At the DFT (r2SCAN) level, dissolved Cr in RuTi (Pm-3m) (rich limits set by the pure elements or spontaneous vacancies, ignoring other compounds) (remark: this method missed its lab check; this route is in doubt) shows an equilibrium E_a for Ru-vacancy-assisted diffusion from the ground-state site, Ru-rich of 8.42 eV, a Ru-rich equilibrium activation enthalpy of diffusion via V_Ti, with its most stable site as the zero of energy of 4.76 eV, a Ti-rich equilibrium activation enthalpy of diffusion via V_Ru, with its most stable site as the zero of energy of 5.47 eV and an equilibrium E_a for Ti-vacancy-assisted diffusion from the ground-state site, Ti-rich of 8.60 eV.